Calculated properties

Crystal, Space group, System, Functional, Remark, Result
"hydroxylated monoclinic ZrO2(-111), with 2.3 terminal OH, 2.3 bridging OH and 2.3 H2O per nm²", -, "reaction O-H* + Hf(NEtMe)4 → O-Hf(NEtMe)3* + HNEtMe (first ligand exchange), 1.33 nm² cell", rev-vdW-DF2//r2SCAN+rVV10, not checked against measurements; other bonds change too, adsorption energy before reaction (negative if bound) -1.14 eV
neutral Y atom interacting with a neutral Pd atom in vacuum, -, "lowest-energy electronic solution found, head-on encounter, energy as ECM", scalar-relativistic LDA, not checked against measurements, distance of closest approach (at 1 eV) 1.716 Å; distance of closest approach (at 3 eV) 1.662 Å; distance of closest approach (at 10 eV) 1.538 Å; distance of closest approach (at 30 eV) 1.362 Å; distance of closest approach (at 100 eV) 1.126 Å; distance of closest approach (at 300 eV) 0.907 Å
B19 MoRh, Pmma, "r2SCAN structure, axes b < a < c", LAK, the lattice has imaginary phonons at 295 K in one or more functionals, ballistic conductance per area (across the (001) plane) 0.993 ×10¹⁵ S/m²; ballistic conductance per area (across the (100) plane) 1.07 ×10¹⁵ S/m²; ballistic conductance per area (across the (010) plane) 1.29 ×10¹⁵ S/m²; ballistic conductance per area (across the (110) plane) 1.30 ×10¹⁵ S/m²; ballistic conductance per area (across the (101) plane) 1.11 ×10¹⁵ S/m²; ballistic conductance per area (across the (011) plane) 1.26 ×10¹⁵ S/m²
"InGaZnO₄ (amorphous, low density, 5.53 g/cm³)", -, "Ga atom (neighbours O at 1.81, 1.82 and 1.83 Å; nearest metal Ga at 2.64 Å; 2.44 Å from the defect) at an O vacancy holding one H (charge 0; as H on metal; the missing O was bonded to 1 In and 2 Ga; nearest metals Ga at 1.6 Å, In at 2.1 Å, Ga at 2.4 Å, In at 3.5 Å and Zn at 3.5 Å)", LAK on r2SCAN geometries, not checked against measurements; a learned potential made the glass; the isotropic part lacks core polarization; this form is never the stable one in HSE06, isotropic ⁶⁹Ga hyperfine coupling 378 MHz; principal ⁶⁹Ga hyperfine value (smallest in size) 326 MHz; principal ⁶⁹Ga hyperfine value (middle in size) 330 MHz; principal ⁶⁹Ga hyperfine value (largest in size) 478 MHz
body-centered cubic vanadium, -, -, RPBE, not checked against measurements, product ρλ of resistivity and mean free path (constant mean free path) 3.59 ×10⁻¹⁶ Ω m²
"Ru(EtCp)2 adsorbed on Mo(110), with half a layer of O in threefold hollows (2×1)", -, "coverage 0.89 per nm², intact", r2SCAN+rVV10, -, shortest bond from adsorbate C to surface Mo 2.99 Å; largest change in C-C bond length on adsorption 0.021 Å; largest change in Ru-C bond length on adsorption 0.020 Å
"SiO₂(101) (α-cristobalite, OSiMe3: 2.4 nm⁻², OH: 2.4 nm⁻²)", -, "C atom (in C5H10O2; bonded to 2 O and C, and to C of the surface) of reacted tBuCOOH (turned into C6H13O2 (with CH3 from the slab, on Si)), θ = 0.61 nm⁻²", PBEsol ΔSCF on r2SCAN+rVV10 geometries, "its lab check passed, but had no case like this; one of several forms of this termination; other products may be lower", "core-level C 1s binding energy (from the vacuum level of the adsorbate-free surface, calibrated to one measured line) 292.97 eV"
diffusion of the Al self-interstitial along the metastable form of the coincidence interface of IrAl(110) with O-terminated α-quartz SiO2(0001), -, "commensurate 10:6 interface supercell, rotated 0°, SiO₂ strained 1.4%/-0.6%", RPBE, the same calculation in r2SCAN missed its lab check; an idealized interface; the clean interface may be only metastable, "migration barrier (along [001]) 1.91 eV; migration barrier (along [1-10]) 1.94 eV; migration barrier in the easiest direction minus the bulk's 1.41 eV; migration barrier in the easiest direction minus the bulk's, plus the segregation energy -8.08 eV"